DFT results

Calculations on an H-occupied O vacancy in amorphous Ga-Zn oxide with Ga:Zn = 2:1 (averaged over 12 sites coordinated by 2 Ga and 1 Zn, EF at the CBM, referenced to ½O₂ and ½H₂) with HSE (remark: a learned potential made the glass; not checked against measurements; some of its traps are shallow in r2SCAN, and may ionise in a larger cell) yield a formation energy in charge state -1 of 4.23 eV. Calculations on Mo(C₆H₆) on the (110) surface of molybdenum precovered with 10.7 oxygen atoms per nm² (lateral cell area: 1.12 nm²) with rev-vdW-DF2 (remark: this method missed its lab check on clean surfaces; the layer has a lower arrangement that the search missed) yield a formation energy referenced to solid Mo and gas-phase CH₄ and H₂ of 5.61 eV. Calculations on Al(C₂H₅)(CH₃O)* on Al-terminated Al₃Ta(110) with r²SCAN+rVV10//rev-vdW-DF2 (remark: the same calculation in rev-vdW-DF2 missed its lab check) yield a formation energy ΔEf with respect to solid aluminum and gaseous CH₄, H₂O and H₂ of 0.41 eV. With RPBE//rev-vdW-DF2, we obtain for SiCH₃* on Si-terminated CoSi₂(111) (remark: the same calculation in rev-vdW-DF2 missed its lab check) a formation energy E_f with respect to gaseous CH₄, SiH₄ and H₂ of -0.23 eV. With optB88-vdW//rev-vdW-DF2, we obtain for Ru(0001) with adsorbed CCHCHC(C)CHC (remark: the same calculation in rev-vdW-DF2 missed its lab check) a formation energy referenced to gas-phase CH₄ and H₂ of 6.82 eV. Calculations on amorphous Ga₂O₃ with one O atom replaced by F (site: O, original coordination: 3 Ga (1.82, 1.87, 2.16 Å), Fermi level: CBM, reference states: ½F₂ and ½O₂) with r²SCAN (remark: a learned potential made the glass; not checked against measurements; one site in one model) yield a formation energy in charge state +1 of -0.21 eV and a formation energy in charge state -1 of 0.24 eV. Calculations on Al(CH3CH(CH2)CH3) adsorbed on Al/Sc-terminated Al3Sc(111) precovered with 13.8 Al per nm² (lateral cell area: 1.16 nm²) with RPBE//rev-vdW-DF2 (remark: the same calculation in rev-vdW-DF2 missed its lab check on clean surfaces) yield a formation energy referenced to solid Al and gas-phase CH₄ and H₂ of 3.12 eV and a ΔE_ads relative to the clean surface (positive = weaker adsorption) of 0.23 eV. With r²SCAN+rVV10//rev-vdW-DF2, we obtain for Al(C₂H₅)₃F* on Al-terminated Al₃Ti(110) (remark: the same calculation in rev-vdW-DF2 missed its lab check) a formation energy ΔEf with respect to solid aluminum and gaseous CH₄, HF and H₂ of 1.85 eV. Calculations on interstitial H in amorphous In-Zn-O with an In/Zn atomic ratio of 1/5 (mean over sites, Fermi level at the conduction band minimum, against ½H₂) with HSE06 (relaxed in HSE06) (remark: a learned potential made the glass; not checked against measurements) yield a formation energy in charge state +1 of -0.83 eV and a ΔEf for q = -1, considering only hydridic H for q = -1 of 1.09 eV. With DD-PBE0, we obtain for N on O's site in amorphous InGaZnO4 (at an O site originally bonded to Zn at 1.97 Å, Ga at 2.01 Å, In at 2.11 Å, In at 2.54 Å, Fermi level at the conduction band minimum, against ½N2 and ½O2) (remark: a learned potential made the glass; not checked against measurements, and a related check on crystals missed; a single hole may be bound too weakly; one site in one model) a formation energy in charge state 0 of 4.82 eV. With rev-vdW-DF2, we obtain for OH adsorbed on tetragonal MoSi₂(110) with mixed Mo/Si termination (remark: this method missed its lab check) a formation energy referenced to gas-phase H₂O and H₂ of -0.86 eV. With RPBE//rev-vdW-DF2, we obtain for Pt(111) with adsorbed CHCCHCHCHC (remark: the same calculation in rev-vdW-DF2 missed its lab check) a formation energy referenced to gas-phase CH₄ and H₂ of 7.96 eV.